Calculated properties

[r2SCAN+rVV10] freestanding Hf0.5Zr0.5O2 membrane with (011) faces and 8 cation layers, derived from the polar oIII polymorph (Pca2_1), polarization along the c axis, alternating Hf/Zr layers, per 37 Å² surface cell: 1 adsorbed H2O per side, 1 H⁺ moved from the positive to the negative side (remark: not checked against measurements; rough, as the bare film leaves this phase): energy change per cell on H2O uptake, relative to the bare film (negative if favourable) = -3.065 eV
[LDA on r2SCAN+rVV10 geometries] freestanding HfO2 membrane with (001) faces and 8 cation layers, derived from the polar oIII polymorph (Pca2_1), polar axis along c, 1×2 supercell, 1 O²⁻ transferred from the negative to the positive surface per 52 Å² (remark: not checked against measurements; rough, as the bare film leaves this phase): energy of the modified slab minus that of the bare slab, per pair of charges added to the faces = 3.084 eV
[PBEsol on r2SCAN+rVV10 geometries] freestanding ZrO2 membrane with (011) faces and 8 cation layers, derived from the polar oIII polymorph (Pca2_1), polar axis along c, under -3% biaxial strain, 1 OH⁻ adsorbed on the positive surface and 1 H⁺ on the negative surface per 36 Å² cell (remark: not checked against measurements; it may have no barrier to the lower form; rough, as the bare film leaves this phase; only metastable): H2O adsorption energy per pair of charges placed on the faces, relative to the clean slab (negative if exothermic) = -0.385 eV